Calculated properties

Crystal; Space group; System; Theory; Remark; Principal ¹³C hyperfine value (smallest in size) [MHz]; Principal ¹³C hyperfine value (middle in size) [MHz]; Principal ¹³C hyperfine value (largest in size) [MHz]; Core-polarization part of the isotropic ¹³C hyperfine coupling [MHz]
3C-SiC; F-43m; Ni on Si's site, 3C polytype, charge 0, spin 1, about Cs symmetry, nucleus: C with 3 Si at 1.88 to 1.90 Å and 1 Ni at 1.96 Å, 1.96 Å from the atom with the most spin; HSE; -; 0.43; 0.68; -25.4; 8.59
diamond (carbon); -; Zn on a lattice site (Zn_C), charge -1, spin 1/2, about C3v symmetry, nucleus: C with 4 C at 1.53 to 1.55 Å, 5.28 Å from the atom with the most spin, mean of 3 alike; HSE; -; 5.63; 5.76; 9.31; -1.00
wurtzite AlN; P63mc; C on N's site next to Mg on Al's site, charge -1, spin 1/2, about C3v symmetry, nucleus: C with 3 Al at 1.91 Å and 1 Mg at 2.16 Å, part of the defect and with the most spin; HSE; -; -31.1; -31.1; 146; -66.1
ordered Hf0.5Zr0.5O2; #7; C–Y defect pair (C_O–Y_Zr), polar orthorhombic phase, Hf and Zr in alternate (001) planes, charge 0, spin 1/2, on the O site with 2 Hf and 1 Zr at a mean 2.11 Å, about C1 symmetry, nucleus: C with 1 O at 1.42 Å, 2 Hf at 2.17 to 2.21 Å, 1 Y at 2.52 Å and 1 Zr at 2.73 Å, part of the defect and with the most spin; HSE; this charge is never the stable one; -11.7; -17.3; 165; -67.5